DFT results

a shorted capacitor of tetragonal (P4mm) PbTiO3 (001) between Ni-ended NiAl(001) electrodes, 17 cation planes thick, ending in TiO2, CsCl-type NiAl strained to fit the film, abrupt single-domain model | PBEsol on r2SCAN+rVV10 geometries (remark: not checked against measurements; carriers spilled into the film in r2SCAN+rVV10, so barriers and fields reflect a pinned band edge, not the interface) | out-of-plane electric field E_film (negative if opposed to the polarization P): -3.0 MV/cm
tetragonal (P4mm) PbZr0.5Ti0.5O3(001) sandwiched between RuO2-terminated SrRuO3(001) electrodes under short-circuit conditions, 17 cation planes thick, ending in PbO, ordered alloy, cubic perovskite SrRuO3 strained to fit the film, abrupt single-domain model | TASK on r2SCAN+rVV10 geometries (remark: not checked against measurements; sensitive to spin) | out-of-plane electric field E_film (negative if opposed to the polarization P): -4.0 MV/cm
orthorhombic (Pca2_1) Hf0.5Zr0.5O2(111) ferroelectric capacitor with Ru(0001) electrodes at zero bias, 6 cation planes thick, ordered alloy, hcp Ru strained to fit the film, abrupt single-domain model, polarization counted from cubic fluorite, with 1/2 F added for each outermost cation at its top interface, polarized away from the top interface | TASK on r2SCAN+rVV10 geometries (remark: not checked against measurements) | out-of-plane electric field E_film (negative if opposed to the polarization P): 2.7 MV/cm
a shorted capacitor of wurtzite AlN (0001) between Cu(001) electrodes, 8 cation planes thick, fcc Cu strained to fit the film, abrupt single-domain model | r2SCAN+rVV10 (remark: not checked against measurements; the electrode is strained by up to 6.4%) | out-of-plane electric field E_film (negative if opposed to the polarization P): -5.0 MV/cm
a shorted capacitor of wurtzite AlN (0001) between Ta(110) electrodes, 8 cation planes thick, bcc Ta strained to fit the film, abrupt single-domain model | TASK on r2SCAN+rVV10 geometries (remark: not checked against measurements) | out-of-plane electric field E_film (negative if opposed to the polarization P): 4.6 MV/cm
wurtzite-phase AlN(0001) layer between two molybdenum (110) contacts held at the same potential, 6 cation planes thick, bcc Mo strained to fit the film, abrupt single-domain model | LDA on r2SCAN+rVV10 geometries (remark: not checked against measurements; the film is so thin that its interfaces distort its middle) | out-of-plane electric field E_film (negative if opposed to the polarization P): 4.8 MV/cm
a shorted capacitor of polar (Pca21) Hf0.5Zr0.5O2 (111) between V(111) electrodes, 6 cation planes thick, ordered alloy, bcc V strained to fit the film, abrupt single-domain model, polarization counted from cubic fluorite | LDA on r2SCAN+rVV10 geometries (remark: not checked against measurements; an electrode reconstructed) | out-of-plane electric field E_film (negative if opposed to the polarization P): 1.1 MV/cm
orthorhombic (Pca2_1) Hf0.5Zr0.5O2(001) ferroelectric capacitor with Mo(110) electrodes at zero bias, 8 cation planes thick, ordered alloy, bcc Mo strained to fit the film, abrupt single-domain model, polarization counted from cubic fluorite, with 1/2 O added and 1/2 H added for each outermost cation at its top interface, polarized away from the top interface | PBEsol on r2SCAN+rVV10 geometries (remark: not checked against measurements) | out-of-plane electric field E_film (negative if opposed to the polarization P): -2.0 MV/cm
metal-ferroelectric-metal stack of (001)-oriented P4mm PbTiO3 and Rh(001) electrodes at zero bias, 17 cation planes thick, ending in PbO, fcc Rh strained to fit the film, abrupt single-domain model | TASK on r2SCAN+rVV10 geometries (remark: not checked against measurements) | out-of-plane electric field E_film (negative if opposed to the polarization P): -1.0 MV/cm
a shorted capacitor of polar (Pca21) ZrO2 (001) between W(110) electrodes, 6 cation planes thick, bcc W strained to fit the film, abrupt single-domain model, polarization counted from cubic fluorite | PBEsol on r2SCAN+rVV10 geometries (remark: not checked against measurements; the film is so thin that its interfaces distort its middle) | out-of-plane electric field E_film (negative if opposed to the polarization P): 1.1 MV/cm
orthorhombic (Pca2_1) Hf0.5Zr0.5O2(001) ferroelectric capacitor with W(110) electrodes at zero bias, 10 cation planes thick, ordered alloy, bcc W strained to fit the film, abrupt single-domain model, polarization counted from cubic fluorite | r2SCAN+rVV10 (remark: not checked against measurements) | out-of-plane electric field E_film (negative if opposed to the polarization P): 1.6 MV/cm
metal–ferroelectric–metal stack (P4mm BaTiO3 (001) film, RuAl (001) electrodes with Ru termination, short-circuited), 17 cation planes thick, ending in BaO, CsCl-type RuAl strained to fit the film, abrupt single-domain model | LDA on r2SCAN+rVV10 geometries (remark: not checked against measurements; the electrode is strained by up to 5.9%; carriers spilled into the film in r2SCAN+rVV10, so barriers and fields reflect a pinned band edge, not the interface) | out-of-plane electric field E_film (negative if opposed to the polarization P): -0.5 MV/cm
polar o-phase (Pca21) Hf0.5Zr0.5O2 (111) layer between two grounded Au (111) contacts, 6 cation planes thick, ordered alloy, fcc Au strained to fit the film, abrupt single-domain model, polarization counted from cubic fluorite | r2SCAN+rVV10 (remark: not checked against measurements; the electrode is strained by up to 7.2%; an electrode reconstructed) | out-of-plane electric field E_film (negative if opposed to the polarization P): -2.5 MV/cm
a shorted capacitor of monoclinic (P21/c) ZrO2 (001) between Si-ended CoSi2(001) electrodes, 8 cation planes thick, clamped to the polar phase's lattice, twofold axis a along the polar phase's long axis, fluorite-type CoSi2 strained to fit the film, abrupt single-domain model | LDA on r2SCAN+rVV10 geometries (remark: not checked against measurements) | abs(E_z) in the film: 0.0 MV/cm
metal-ferroelectric-metal stack of (001)-oriented P4mm KNbO3 and Pd(001) electrodes at zero bias, 17 cation planes thick, ending in KO, fcc Pd strained to fit the film, abrupt single-domain model | TASK on r2SCAN+rVV10 geometries (remark: not checked against measurements) | out-of-plane electric field E_film (negative if opposed to the polarization P): -2.7 MV/cm
polar o-phase (Pca21) Hf0.5Zr0.5O2 (111) layer between two grounded Cr (111) contacts, 6 cation planes thick, ordered alloy, bcc Cr strained to fit the film, abrupt single-domain model, polarization counted from cubic fluorite | PBEsol on r2SCAN+rVV10 geometries (remark: not checked against measurements; the electrode is strained by up to 6.0%; sensitive to spin) | out-of-plane electric field E_film (negative if opposed to the polarization P): 2.4 MV/cm